Simulation summary

hydroxylated bixbyite Y2O3(111), with 3.1 bridging OH per nm², surface Y atom (bonded to 6 O, and to O of the adsorbate; 1.2 Å below the adsorbate-free surface's top heavy atom) beside reacted MoO2Cl2 (split into ClMoO2 (on O and Y) and Cl (on Y)), coverage 0.52 per nm² by PBEsol ΔSCF on r2SCAN+rVV10 geometries (remark: its lab check passed, but had no case like this; its calibration, in a metal, may not carry over; other products may be lower; less sure for a transition metal in a compound) → core-level Y 3d5/2 binding energy (from the vacuum level of the adsorbate-free surface, calibrated to one measured line) 160.21 eV